Compound & Space group & System & Theory & Result & measured \\
\hline
tetragonal In$_{3}$P$_{2}$As & I-4m2 & (100) surface plane, 8.5 Å film & SevenNet-l3i5 (machine-learned potential) & surface energy 0.5 J/m2 & - \\
TaSSe & P63mc & sheet, 2 layers & DFT (LDA) & density of states within about 0.2 eV of the Fermi level 0.809 states/eV per atom & - \\
alpha-AgF2 & Pbca & - & r2SCAN+D3(BJ) & density of states within about 0.4 eV of the Fermi level 0.518 states/eV per atom & - \\
CsCl-type RbCl & - & (110) surface plane, 11.0 Å film & PBE+D3(BJ) & theoretical smallest direct gap 4.312 eV & bulk RbCl (NaCl type, Fm-3m): band gap 8.2 eV \\